According to r2SCAN+rVV10//rev-vdW-DF2, BH2OC(CH3)(CHC(CH3)(O)) adsorbed on Ru(10-15) (remark: the same calculation in rev-vdW-DF2 missed its lab check on binding energies) has a harmonic free energy of adsorption at 10 Pa and 200 °C of -2.25 eV, a harmonic free energy of adsorption at 10 Pa and 300 °C of -1.94 eV and a harmonic free energy of adsorption at 10 Pa and 400 °C of -1.64 eV.

According to r2SCAN+rVV10//rev-vdW-DF2, NH3 on Rh(111) (remark: the same calculation in rev-vdW-DF2 missed its lab check on binding energies; the slab's lower magnetic state isn't used) has a harmonic free energy of adsorption at 10 Pa and 200 °C of -0.12 eV, a harmonic free energy of adsorption at 10 Pa and 300 °C of 0.10 eV and a harmonic free energy of adsorption at 10 Pa and 400 °C of 0.31 eV.

According to r2SCAN+rVV10//rev-vdW-DF2, SiH4 on the Si-terminated (110) surface of Mo5Si3 (remark: the same calculation in rev-vdW-DF2 missed its lab check on binding energies; some starts fell apart, so it may be short-lived) has a harmonic free energy of adsorption at 10 Pa and 200 °C of -0.12 eV, a harmonic free energy of adsorption at 10 Pa and 300 °C of 0.11 eV and a harmonic free energy of adsorption at 10 Pa and 400 °C of 0.34 eV.

According to rev-vdW-DF2, adsorbed HI on Al/Ir-terminated IrAl(110) (remark: this method missed its lab check on binding energies) has a harmonic free energy of adsorption at 10 Pa and 200 °C of 0.46 eV, a harmonic free energy of adsorption at 10 Pa and 300 °C of 0.68 eV and a harmonic free energy of adsorption at 10 Pa and 400 °C of 0.89 eV.

According to rev-vdW-DF2, cyclo[CH2CH2CH2CHCH] adsorbed on Mo(111) (remark: this method missed its lab check on binding energies) has a harmonic free energy of adsorption at 10 Pa and 200 °C of -0.39 eV, a harmonic free energy of adsorption at 10 Pa and 300 °C of -0.11 eV and a harmonic free energy of adsorption at 10 Pa and 400 °C of 0.17 eV.

According to r2SCAN+rVV10//rev-vdW-DF2, Al(CH3)3 adsorbate on Al-terminated γ-TiAl (110) (remark: the same calculation in rev-vdW-DF2 missed its lab check on binding energies; some starts fell apart, so it may be short-lived; the slab's lower magnetic state isn't used) has a harmonic free energy of adsorption at 10 Pa and 200 °C of 0.16 eV, a harmonic free energy of adsorption at 10 Pa and 300 °C of 0.44 eV and a harmonic free energy of adsorption at 10 Pa and 400 °C of 0.71 eV.

At the r2SCAN+rVV10//rev-vdW-DF2 level, SiH3OCH(CH2N(CH3)2)(CH3)(ads) on Ni(111) (remark: the same calculation in rev-vdW-DF2 missed its lab check on binding energies) shows a harmonic free energy of adsorption at 10 Pa and 200 °C of 0.32 eV, a harmonic free energy of adsorption at 10 Pa and 300 °C of 0.58 eV and a harmonic free energy of adsorption at 10 Pa and 400 °C of 0.83 eV.

At the rev-vdW-DF2 level, SiH3OC(CH3)(CHC(CH3)(O)) adsorbed on Ru/Si-terminated CsCl-type RuSi(110) (remark: this method missed its lab check on binding energies; a lower, chelated state may have been missed) shows a harmonic free energy of adsorption at 10 Pa and 200 °C of -0.66 eV, a harmonic free energy of adsorption at 10 Pa and 300 °C of -0.33 eV and a harmonic free energy of adsorption at 10 Pa and 400 °C of 0.01 eV.

At the optB88-vdW//rev-vdW-DF2 level, cyclo-CH(CH2CH3)CH2CH2CH2CH2 adsorbed on the Al/Co-terminated CoAl(110) surface (remark: the same calculation in rev-vdW-DF2 missed its lab check on binding energies) shows a harmonic free energy of adsorption at 10 Pa and 200 °C of 0.44 eV, a harmonic free energy of adsorption at 10 Pa and 300 °C of 0.71 eV and a harmonic free energy of adsorption at 10 Pa and 400 °C of 0.97 eV.

According to RPBE//rev-vdW-DF2, SiCl2 adsorbed on the Si-terminated C54 TiSi2(111) surface (remark: the same calculation in rev-vdW-DF2 missed its lab check on binding energies) has a harmonic free energy of adsorption at 10 Pa and 200 °C of 0.03 eV, a harmonic free energy of adsorption at 10 Pa and 300 °C of 0.28 eV and a harmonic free energy of adsorption at 10 Pa and 400 °C of 0.53 eV.

At the RPBE//rev-vdW-DF2 level, N2H4 adsorbed on Mo/N-terminated β-Mo2N(001) (remark: the same calculation in rev-vdW-DF2 missed its lab check on binding energies) shows a harmonic free energy of adsorption at 10 Pa and 200 °C of 0.48 eV, a harmonic free energy of adsorption at 10 Pa and 300 °C of 0.74 eV and a harmonic free energy of adsorption at 10 Pa and 400 °C of 1.00 eV.

According to r2SCAN+rVV10//rev-vdW-DF2, CH3CH(CH3)NC(CH3)NC(CH3)CH3 adsorbed on Co/Si-terminated CoSi(100) (remark: the same calculation in rev-vdW-DF2 missed its lab check on binding energies; the slab's lower magnetic state isn't used) has a harmonic free energy of adsorption at 10 Pa and 200 °C of -1.33 eV, a harmonic free energy of adsorption at 10 Pa and 300 °C of -0.99 eV and a harmonic free energy of adsorption at 10 Pa and 400 °C of -0.64 eV.

According to optB88-vdW//rev-vdW-DF2, C2H4/ε-TaN(10-11) (N-terminated surface) (remark: the same calculation in rev-vdW-DF2 missed its lab check on binding energies) has a harmonic free energy of adsorption at 10 Pa and 200 °C of -0.84 eV, a harmonic free energy of adsorption at 10 Pa and 300 °C of -0.59 eV and a harmonic free energy of adsorption at 10 Pa and 400 °C of -0.35 eV.

At the RPBE//rev-vdW-DF2 level, Al(N(CH3)2)Cl2 adsorbed on Al-terminated Al3Ta(110) (remark: the same calculation in rev-vdW-DF2 missed its lab check on binding energies) shows a harmonic free energy of adsorption at 10 Pa and 200 °C of -0.09 eV, a harmonic free energy of adsorption at 10 Pa and 300 °C of 0.20 eV and a harmonic free energy of adsorption at 10 Pa and 400 °C of 0.49 eV.

At the optB88-vdW//rev-vdW-DF2 level, BF3 adsorbed on Ir(111) (remark: the same calculation in rev-vdW-DF2 missed its lab check on binding energies) shows a harmonic free energy of adsorption at 10 Pa and 200 °C of 0.76 eV, a harmonic free energy of adsorption at 10 Pa and 300 °C of 0.96 eV and a harmonic free energy of adsorption at 10 Pa and 400 °C of 1.16 eV.

At the rev-vdW-DF2 level, CH3NH2 on the Al-terminated (100) surface of RuAl (remark: this method missed its lab check on binding energies; the program warned about an electronic state) shows a harmonic free energy of adsorption at 10 Pa and 200 °C of 0.14 eV, a harmonic free energy of adsorption at 10 Pa and 300 °C of 0.38 eV and a harmonic free energy of adsorption at 10 Pa and 400 °C of 0.62 eV.